Computed values

At the hybrid DFT (HSE06) level, Na3Ba3Sb2Bi in P-62m (at 3 GPa) shows a mean electron effective mass of 0.25 m_e.
According to hybrid DFT (HSE06), SrAg2SeTe in P3m1 (-1.5% biaxial strain in the (10-10) plane) has a volume of 26.8 Å³/atom.
According to PET-MAD-S 1.6 (machine-learned potential), HgCd3Se4 in R3m has a volume of 29.1 Å³/atom.
According to DFT (r2SCAN), TiRu2Ni in P4/mmm has a volume of 13.2 Å³/atom.
At the DFT (r2SCAN) level, HP3-SiS2 shows a mean electron effective mass of 0.51 m_e.
According to BLYP, Y5SiS4 in I4/m has a formation energy of -1.95 eV/atom.
At the DFT (LDA) level, RhNiSi3Ge in Pm (remark: doubtful: it includes the strain energy of another functional's geometry) shows a formation energy of -0.42 eV/atom.
At the DFT (LDA) level, RhCo3Ni2 in Amm2 shows a net magnetic moment of 1.15 μB/atom.